Computed values

ordered ZnGe0.5Si0.5As2 (I-4, no. 82) (carriers: electrons) was studied in a model fitted to full electron-phonon transport (PBEsol, on bands fitted to HSE06's, with spin-orbit coupling), where its maximum n-type power factor (direction-averaged, from a model fitted to full matrix elements) equals 38 μW/(cm K²). Within r2SCAN+rVV10, ZnInON (Pca21) is found to have a net magnetization of 0.00 μ_B/atom. The (110) surface plane of Na2ZrTeO6 (P21/c, no. 14) was studied in r2SCAN, where its surface energy equals 1.28 J/m2. ZnGaAlO4 (Imma, no. 74) was studied in phonons at Γ and the response to a field (r2SCAN), where its total (electronic + ionic) dielectric constant passed to AMSET equals 9.6 and its effective polar optical phonon energy equals 83 meV. Within HSE06+D3, BiSb3Te6 (R3m) is found to have a cell volume per atom of 30.8 Å³/atom. RbLiCdSe2 (I-4m2, no. 119) (temperature: 300, mass of: Li, mass: 30.0) was studied in Boltzmann equation in r2SCAN, with Li's mass set to 30, where its off-diagonal share of the phonon thermal conductivity at 300 K from r2SCAN Boltzmann transport with one atomic species assigned a different mass equals 7.99 %, its 4-phonon to total scattering rate ratio τ_4ph⁻¹/τ_tot⁻¹ for heat-carrying modes with one element's mass rescaled (phonon BTE, r2SCAN, 300 K) equals 21.1 %, its mean free path above which phonons carry half of the heat at 300 K (Boltzmann transport equation, r²SCAN, altered mass for one element) equals 12.7 nm, its κL along a at 300 K (BTE, r2SCAN, one element's mass modified) equals 1.30 W/(m·K), its κl,b (300 K, BTE, r2SCAN, mass substitution on one element) equals 1.30 W/(m·K) and its c-axis lattice thermal conductivity at 300 K from the Boltzmann transport equation in r2SCAN with the atomic mass of one element altered equals 0.62 W/(m·K). chalcopyrite BeSiSb2 was studied in HSEsol, of the electrons alone, at long wavelengths, where its birefringence equals 0.011 and its refractive index equals 3.388. Within r2SCAN, ScZr4Te8 (R-3m, no. 166) is found to have a modulus of rigidity of 29 GPa and a Young's modulus of elasticity of 72 GPa. Within r2SCAN, the (11-1) surface plane of double perovskite Sr2YIrO6 (P21/c, no. 14) (remark: perhaps lowered by a distortion) is found to have a surface energy of 1.32 J/m2. In2GeS4 (C2/m, no. 12) was studied in HSE06 with spin-orbit coupling where it matters, at 300 K, where its hole density-of-states effective mass (HSE06) equals 1.30 mₑ and its n-type DOS effective mass md* at the HSE06 level equals 0.58 mₑ. Ba2LaWO6 (P4/mnc) was studied in r2SCAN (remark: the magnetic order is undecided), where its highest magnetic moment on any atom equals 0.32 Bohr magnetons, its magnetization equals 0.00 T and its lowest energy among non-FM spin configurations, referenced to FM equals 0.0 meV per magnetic atom. Within r2SCAN, Ra3CdO4 (R-3c, no. 167) is found to have a modulus of rigidity of 28 GPa and a Young's modulus of elasticity of 75 GPa.